Relaxed structures from a DFT study of interstitial Ge at the 90° Shockley partial in Si (Fd-3m)

They can include metastable forms and reference structures, such as a clean host or a free molecule. Learned potentials proposed many of the starting structures, and made any amorphous part.

The defect in the dipole's cell (GeSi576, charge -2), relaxed in r2SCAN:
577
Lattice="18.8433 -18.9121 -0.0004 21.0148 18.9121 -0.0003 0 0 15.3992" pbc="T T T"
Si 16.452 -12.992 0.03
Si 23.082 -12.996 0.043
Si 18.666 -12.208 0.03
Si 25.253 -12.162 0.042
Si 11.934 -9.853 0.02
Si 25.217 -9.831 0.001
Si 7.476 -6.668 0.04
Si 9.704 -5.794 0.039
Si 30.743 5.73 0.006
Si 32.944 6.668 0.026
Si 26.257 9.05 0.006
Si 28.498 9.844 0.023
Si 21.754 12.207 0.019
Si 17.335 13.004 0.004
Si 23.971 12.993 0.035
Si 17.239 15.355 0.028
Si 21.011 -16.154 0.083
Si 16.546 -15.355 0.06
Si 9.694 -3.377 0.061
Si 5.07 -2.752 0.092
Si 37.909 -0.39 0.111
Si 35.627 0.401 0.107
Si 35.342 2.768 0.066
Si 8.649 2.899 0.128
Si 30.71 3.226 0.086
Si 4.342 3.565 0.093
Si 23.874 15.354 0.067
Si 19.414 16.165 0.052
Si 4.748 -0.395 0.242
Si 2.495 0.401 0.16
Si 9.096 0.621 0.525
Si 30.549 0.502 1.154
Si 11.359 0.632 1.428
Si 15.729 -0.397 1.711
Si 13.141 -3.477 1.827
Si 15.438 -2.743 1.833
Si 28.67 -0.61 1.817
Si 22.335 -0.391 1.841
Si 17.985 0.394 1.791
Si 24.566 0.4 1.848
Si 18.278 2.743 1.834
Si 11.775 2.914 1.788
Si 13.989 3.599 1.812
Si 14.053 5.938 1.85
Si 15.326 -12.192 1.95
Si 21.935 -9.855 1.926
Si 15.299 -9.827 1.921
Si 28.52 -9.791 1.88
Si 24.128 -9.051 1.923
Si 10.811 -9.035 1.945
Si 17.525 -9.049 1.918
Si 30.732 -6.785 1.882
Si 17.551 -6.69 1.884
Si 24.136 -6.713 1.895
Si 13.078 -5.858 1.877
Si 19.778 -5.903 1.886
Si 26.335 -5.947 1.88
Si 32.881 -5.89 1.898
Si 26.388 -3.618 1.869
Si 19.877 -3.546 1.859
Si 32.799 -3.523 1.902
Si 28.597 -2.932 1.869
Si 22.104 -2.744 1.868
Si 24.95 2.737 1.877
Si 20.515 3.546 1.858
Si 27.254 3.473 1.883
Si 20.631 5.905 1.88
Si 27.346 5.85 1.905
Si 29.617 6.596 1.922
Si 16.257 6.71 1.865
Si 22.867 6.694 1.896
Si 9.688 6.805 1.869
Si 29.612 9.004 1.943
Si 16.276 9.057 1.888
Si 22.9 9.057 1.918
Si 11.906 9.813 1.878
Si 25.133 9.841 1.933
Si 18.476 9.856 1.904
Si 18.437 12.211 1.927
Si 20.637 13.002 1.943
Si 17.692 -16.145 1.989
Si 19.89 -15.355 1.998
Si 13.106 -12.982 1.95
Si 19.783 -13 1.961
Si 21.979 -12.206 1.962
Si 10.823 -6.63 1.952
Si 6.321 -5.894 1.969
Si 6.248 -3.521 2.003
Si 34.982 -2.768 1.96
Si 8.467 -2.652 2.02
Si 39.011 0.406 2.026
Si 5.445 2.768 2.027
Si 34.203 3.572 1.993
Si 7.57 3.664 2.039
Si 7.51 5.995 1.973
Si 25.108 12.211 1.956
Si 20.534 15.36 1.971
Si 22.733 16.149 1.993
Si 1.409 -0.402 2.062
Si 34.583 -0.437 2.058
Si 31.986 2.691 2.065
Si 5.821 0.422 2.187
Si 8.095 -0.313 2.381
Si 32.376 0.4 2.511
Si 12.368 -0.304 3.426
Si 14.657 0.406 3.608
Si 12.019 -2.647 3.742
Si 19.052 -0.401 3.732
Si 14.993 2.75 3.73
Si 10.773 3.763 3.739
Si 18.634 -9.844 3.847
Si 20.846 -9.054 3.847
Si 14.165 -9.049 3.842
Si 27.419 -9.045 3.81
Si 14.191 -6.67 3.808
Si 20.869 -6.697 3.816
Si 27.416 -6.726 3.804
Si 29.637 -6.049 3.8
Si 16.443 -5.903 3.804
Si 23.079 -5.897 3.818
Si 29.636 -3.745 3.793
Si 16.539 -3.541 3.767
Si 23.172 -3.544 3.796
Si 18.796 -2.754 3.781
Si 25.385 -2.76 3.792
Si 25.595 -0.41 3.781
Si 27.82 0.328 3.75
Si 21.296 0.407 3.773
Si 28.364 2.653 3.808
Si 21.598 2.757 3.786
Si 17.215 3.541 3.759
Si 23.861 3.541 3.805
Si 17.322 5.898 3.786
Si 23.974 5.904 3.821
Si 10.781 6.068 3.781
Si 13 6.745 3.781
Si 19.539 6.697 3.805
Si 26.233 6.664 3.833
Si 13.001 9.065 3.801
Si 19.571 9.056 3.826
Si 21.788 9.846 3.843
Si 15.19 9.865 3.804
Si 15.148 12.209 3.813
Si 21.015 -16.152 3.927
Si 16.561 -15.351 3.912
Si 16.457 -12.99 3.878
Si 23.086 -12.992 3.892
Si 18.671 -12.204 3.88
Si 25.257 -12.156 3.892
Si 11.928 -9.853 3.87
Si 25.224 -9.823 3.851
Si 7.476 -6.667 3.888
Si 9.703 -5.794 3.888
Si 9.693 -3.377 3.911
Si 5.071 -2.752 3.937
Si 31.756 -2.837 3.897
Si 35.367 2.761 3.907
Si 30.709 3.384 3.924
Si 4.345 3.568 3.939
Si 30.715 5.791 3.883
Si 32.948 6.662 3.877
Si 26.258 9.046 3.855
Si 28.499 9.843 3.868
Si 21.755 12.207 3.864
Si 17.337 13.003 3.855
Si 23.971 12.994 3.882
Si 17.24 15.352 3.884
Si 23.875 15.354 3.912
Si 19.418 16.163 3.897
Si 37.951 -0.39 3.953
Si 2.502 0.403 3.986
Si 35.688 0.4 3.952
Si 8.648 2.9 3.977
Si 4.752 -0.394 4.079
Si 31.301 -0.576 4.377
Si 9.093 0.621 4.375
Si 11.355 0.632 5.278
Si 29.07 -0.588 5.47
Si 15.727 -0.396 5.563
Si 17.984 0.395 5.645
Si 11.774 2.913 5.638
Si 28.52 -9.79 5.731
Si 30.736 -6.778 5.73
Si 17.551 -6.693 5.735
Si 24.163 -6.688 5.744
Si 13.078 -5.855 5.728
Si 19.782 -5.902 5.738
Si 26.368 -5.914 5.73
Si 26.431 -3.575 5.716
Si 13.139 -3.475 5.678
Si 19.886 -3.543 5.711
Si 28.65 -2.885 5.703
Si 15.436 -2.742 5.683
Si 22.12 -2.739 5.721
Si 22.368 -0.387 5.705
Si 24.616 0.402 5.728
Si 18.278 2.744 5.684
Si 24.965 2.745 5.731
Si 20.516 3.547 5.711
Si 27.274 3.475 5.748
Si 13.987 3.6 5.662
Si 14.052 5.939 5.7
Si 20.631 5.907 5.73
Si 16.256 6.714 5.708
Si 22.868 6.694 5.747
Si 9.687 6.806 5.719
Si 16.276 9.061 5.726
Si 11.904 9.818 5.727
Si 17.716 -16.137 5.835
Si 19.908 -15.345 5.846
Si 13.096 -13.018 5.804
Si 19.795 -12.99 5.809
Si 15.321 -12.209 5.799
Si 21.99 -12.194 5.811
Si 15.292 -9.839 5.771
Si 21.949 -9.84 5.775
Si 17.522 -9.055 5.767
Si 10.813 -9.028 5.797
Si 24.144 -9.032 5.772
Si 10.822 -6.625 5.803
Si 32.919 -5.971 5.762
Si 6.319 -5.892 5.817
Si 32.863 -3.643 5.787
Si 34.998 -2.758 5.816
Si 34.188 3.522 5.825
Si 27.339 5.855 5.765
Si 7.51 5.996 5.822
Si 29.598 6.629 5.8
Si 29.608 9.03 5.801
Si 22.9 9.058 5.767
Si 25.133 9.84 5.781
Si 18.478 9.852 5.752
Si 18.442 12.204 5.773
Si 25.108 12.211 5.804
Si 20.641 12.999 5.79
Si 20.541 15.355 5.815
Si 22.739 16.149 5.838
Si 6.247 -3.519 5.851
Si 8.465 -2.651 5.869
Si 1.446 -0.399 5.899
Si 34.676 -0.401 5.92
Si 39.07 0.417 5.853
Si 31.967 2.655 5.853
Si 5.442 2.769 5.876
Si 7.569 3.664 5.889
Si 5.814 0.421 6.034
Si 32.408 0.323 6.14
Si 8.089 -0.313 6.229
Si 12.362 -0.304 7.275
Si 14.65 0.407 7.456
Si 29.646 -6.029 7.65
Si 29.663 -3.722 7.642
Si 16.538 -3.54 7.615
Si 23.207 -3.523 7.644
Si 18.796 -2.751 7.628
Si 25.432 -2.725 7.64
Si 12.016 -2.647 7.593
Si 19.058 -0.399 7.582
Si 25.803 -0.385 7.59
Si 28.159 0.274 7.56
Si 21.309 0.405 7.624
Si 14.99 2.751 7.579
Si 21.603 2.756 7.637
Si 17.211 3.543 7.605
Si 10.772 3.761 7.589
Si 17.321 5.9 7.631
Si 10.78 6.066 7.631
Si 12.998 6.746 7.63
Si 16.469 -12.982 7.726
Si 23.089 -12.988 7.742
Si 18.681 -12.196 7.728
Si 25.26 -12.151 7.742
Si 11.93 -9.851 7.72
Si 18.642 -9.837 7.696
Si 25.229 -9.817 7.701
Si 14.167 -9.048 7.692
Si 20.856 -9.043 7.695
Si 27.424 -9.035 7.66
Si 7.471 -6.659 7.741
Si 14.191 -6.668 7.657
Si 20.885 -6.685 7.665
Si 27.428 -6.713 7.656
Si 16.443 -5.902 7.653
Si 23.099 -5.879 7.666
Si 9.701 -5.791 7.739
Si 31.814 -2.885 7.731
Si 28.415 2.643 7.663
Si 35.387 2.765 7.75
Si 30.747 3.386 7.75
Si 23.87 3.54 7.659
Si 30.725 5.797 7.729
Si 23.971 5.904 7.674
Si 19.539 6.698 7.654
Si 26.229 6.669 7.69
Si 32.957 6.663 7.728
Si 13.001 9.067 7.65
Si 19.572 9.055 7.676
Si 26.255 9.05 7.708
Si 15.202 9.834 7.662
Si 21.788 9.847 7.692
Si 28.493 9.856 7.725
Si 15.174 12.165 7.68
Si 21.756 12.208 7.714
Si 17.351 12.995 7.702
Si 23.972 12.994 7.731
Si 17.26 15.345 7.729
Si 19.437 16.158 7.745
Si 21.019 -16.15 7.78
Si 16.577 -15.341 7.753
Si 9.69 -3.375 7.761
Si 5.071 -2.75 7.787
Si 38.043 -0.387 7.78
Si 2.505 0.405 7.844
Si 35.828 0.42 7.771
Si 8.646 2.899 7.827
Si 4.348 3.571 7.792
Si 23.876 15.355 7.762
Si 4.753 -0.393 7.933
Si 31.416 -0.598 8.036
Si 9.086 0.62 8.226
Si 11.351 0.63 9.129
Si 15.721 -0.395 9.407
Si 13.138 -3.475 9.527
Si 15.435 -2.742 9.531
Si 29.31 -0.583 9.465
Si 22.429 -0.388 9.528
Si 17.974 0.399 9.485
Si 24.71 0.387 9.535
Si 18.274 2.749 9.531
Si 11.772 2.911 9.488
Si 13.986 3.599 9.512
Si 14.051 5.938 9.549
Si 15.332 -12.201 9.647
Si 15.298 -9.833 9.62
Si 21.953 -9.835 9.624
Si 28.521 -9.791 9.579
Si 17.528 -9.05 9.616
Si 10.812 -9.029 9.647
Si 24.149 -9.023 9.621
Si 30.736 -6.772 9.581
Si 17.556 -6.688 9.582
Si 24.175 -6.676 9.594
Si 32.93 -5.994 9.61
Si 13.077 -5.856 9.578
Si 19.787 -5.898 9.583
Si 26.381 -5.889 9.58
Si 32.878 -3.673 9.637
Si 19.892 -3.538 9.553
Si 26.464 -3.542 9.569
Si 28.695 -2.853 9.566
Si 22.128 -2.735 9.56
Si 24.985 2.738 9.578
Si 27.291 3.46 9.597
Si 20.512 3.55 9.556
Si 27.345 5.846 9.61
Si 20.628 5.909 9.579
Si 29.601 6.627 9.647
Si 16.26 6.701 9.562
Si 22.864 6.697 9.598
Si 9.687 6.804 9.568
Si 16.284 9.042 9.584
Si 29.607 9.03 9.648
Si 22.897 9.061 9.618
Si 11.903 9.822 9.576
Si 18.481 9.849 9.604
Si 25.13 9.844 9.633
Si 18.447 12.202 9.627
Si 20.645 12.999 9.643
Si 17.709 -16.138 9.688
Si 19.904 -15.344 9.698
Si 13.111 -13.006 9.655
Si 19.796 -12.988 9.66
Si 21.991 -12.191 9.661
Si 10.822 -6.625 9.652
Si 6.316 -5.888 9.671
Si 6.243 -3.516 9.704
Si 35.012 -2.771 9.654
Si 8.463 -2.65 9.721
Si 34.831 -0.402 9.698
Si 32.643 0.363 9.683
Si 39.075 0.417 9.724
Si 32.007 2.664 9.667
Si 5.442 2.769 9.728
Si 34.212 3.538 9.672
Si 7.569 3.663 9.74
Si 7.51 5.995 9.672
Si 25.105 12.215 9.656
Si 20.547 15.355 9.67
Si 22.743 16.15 9.692
Si 1.45 -0.398 9.762
Si 5.808 0.421 9.891
Si 8.086 -0.312 10.084
Si 12.363 -0.304 11.125
Si 14.653 0.407 11.306
Si 12.017 -2.647 11.443
Si 31.421 -0.542 11.369
Si 19.059 -0.399 11.409
Ge 28.132 0.272 11.438
Si 21.309 0.405 11.431
Si 14.991 2.751 11.429
Si 10.772 3.761 11.439
Si 18.638 -9.84 11.546
Si 25.227 -9.82 11.549
Si 14.167 -9.048 11.542
Si 20.851 -9.048 11.544
Si 27.423 -9.039 11.506
Si 14.192 -6.668 11.507
Si 20.877 -6.691 11.512
Si 27.425 -6.717 11.502
Si 29.644 -6.027 11.505
Si 16.444 -5.902 11.501
Si 23.089 -5.889 11.513
Si 29.662 -3.719 11.505
Si 16.54 -3.54 11.462
Si 23.187 -3.535 11.488
Si 31.805 -2.852 11.529
Si 18.799 -2.751 11.471
Si 25.403 -2.739 11.486
Si 25.736 -0.4 11.488
Si 28.414 2.681 11.54
Si 21.601 2.756 11.476
Si 17.212 3.543 11.459
Si 23.866 3.539 11.495
Si 17.321 5.9 11.49
Si 23.974 5.903 11.518
Si 10.779 6.066 11.48
Si 12.997 6.745 11.479
Si 19.538 6.698 11.506
Si 26.233 6.666 11.536
Si 13 9.066 11.499
Si 19.571 9.056 11.53
Si 15.205 9.823 11.512
Si 21.787 9.848 11.546
Si 15.178 12.149 11.529
Si 21.013 -16.151 11.633
Si 16.567 -15.344 11.609
Si 16.465 -12.985 11.579
Si 23.086 -12.99 11.592
Si 18.677 -12.199 11.579
Si 25.258 -12.154 11.59
Si 11.931 -9.851 11.57
Si 7.472 -6.661 11.589
Si 9.701 -5.792 11.589
Si 9.691 -3.376 11.611
Si 5.069 -2.75 11.642
Si 35.805 0.415 11.648
Si 35.375 2.764 11.611
Si 30.75 3.382 11.582
Si 4.344 3.569 11.642
Si 30.729 5.793 11.569
Si 32.957 6.665 11.577
Si 26.256 9.048 11.553
Si 28.495 9.853 11.575
Si 21.754 12.209 11.57
Si 17.349 12.993 11.553
Si 23.97 12.996 11.585
Si 17.258 15.344 11.579
Si 23.874 15.356 11.618
Si 19.435 16.158 11.598
Si 38.026 -0.387 11.651
Si 2.492 0.403 11.712
Si 8.647 2.899 11.678
Si 4.745 -0.394 11.793
Si 9.089 0.62 12.077
Si 11.354 0.631 12.98
Si 15.731 -0.396 13.254
Si 32.461 0.346 13.253
Si 17.99 0.395 13.329
Si 11.774 2.912 13.339
Si 28.517 -9.793 13.427
Si 30.729 -6.78 13.431
Si 17.55 -6.694 13.432
Si 24.139 -6.713 13.443
Si 26.339 -5.95 13.427
Si 32.92 -5.993 13.441
Si 13.078 -5.857 13.427
Si 19.779 -5.904 13.432
Si 32.861 -3.673 13.44
Si 26.37 -3.624 13.413
Si 13.141 -3.476 13.376
Si 19.882 -3.545 13.403
Si 28.576 -2.966 13.425
Si 15.439 -2.742 13.38
Si 22.112 -2.742 13.409
Si 22.342 -0.388 13.369
Si 24.577 0.403 13.356
Si 18.279 2.744 13.381
Si 24.957 2.741 13.42
Si 20.517 3.546 13.404
Si 13.987 3.599 13.362
Si 14.052 5.938 13.4
Si 20.631 5.906 13.429
Si 16.257 6.71 13.42
Si 22.867 6.693 13.445
Si 9.685 6.803 13.417
Si 16.277 9.055 13.448
Si 11.9 9.816 13.425
Si 17.698 -16.142 13.544
Si 19.894 -15.352 13.55
Si 13.096 -13.011 13.508
Si 19.786 -12.997 13.511
Si 15.32 -12.208 13.497
Si 21.981 -12.205 13.511
Si 21.937 -9.853 13.474
Si 15.293 -9.838 13.471
Si 17.521 -9.056 13.466
Si 24.13 -9.05 13.471
Si 10.811 -9.032 13.499
Si 10.823 -6.628 13.501
Si 6.319 -5.893 13.521
Si 34.99 -2.771 13.495
Si 28.982 -0.687 13.511
Si 34.679 -0.415 13.516
Si 31.963 2.647 13.508
Si 27.262 3.483 13.451
Si 34.175 3.53 13.529
Si 27.345 5.86 13.461
Si 7.508 5.994 13.522
Si 29.61 6.613 13.502
Si 29.608 9.015 13.495
Si 22.9 9.057 13.468
Si 25.133 9.84 13.482
Si 18.478 9.852 13.457
Si 18.441 12.205 13.481
Si 25.107 12.212 13.506
Si 20.639 13.002 13.498
Si 20.537 15.359 13.527
Si 22.735 16.15 13.548
Si 6.246 -3.519 13.556
Si 8.465 -2.651 13.572
Si 1.422 -0.4 13.631
Si 39.031 0.409 13.606
Si 5.441 2.768 13.578
Si 7.568 3.663 13.59
Si 5.812 0.421 13.742
Si 8.089 -0.313 13.934
Si 31.054 -0.693 14.7
Si 12.37 -0.305 14.974
Si 14.661 0.406 15.155
Si 29.612 -3.772 15.346
Si 23.158 -3.554 15.345
Si 16.54 -3.54 15.313
Si 31.73 -2.863 15.3
Si 18.797 -2.752 15.324
Si 25.367 -2.775 15.341
Si 12.02 -2.647 15.292
Si 19.049 -0.4 15.272
Si 25.547 -0.422 15.295
Si 27.762 0.29 15.27
Si 21.291 0.407 15.301
Si 14.994 2.75 15.279
Si 21.598 2.756 15.331
Si 17.216 3.54 15.308
Si 23.862 3.54 15.347
Si 10.773 3.763 15.289
Si 17.323 5.897 15.339
Si 10.78 6.069 15.33
Si 12.999 6.746 15.329
Si 13 9.066 15.349
Si 18.629 -9.848 15.397
Si 20.841 -9.059 15.395
Si 27.413 -9.055 15.358
Si 14.167 -9.045 15.392
Si 14.195 -6.667 15.357
Si 20.862 -6.702 15.364
Si 27.403 -6.74 15.354
Si 29.623 -6.069 15.362
Si 16.445 -5.9 15.352
Si 23.071 -5.905 15.365
Si 28.359 2.612 15.373
Si 23.974 5.904 15.37
Si 19.54 6.696 15.356
Si 26.231 6.671 15.385
Si 19.571 9.055 15.379
Si 21.788 9.847 15.394
Si 15.191 9.859 15.372
Si 15.15 12.2 15.393
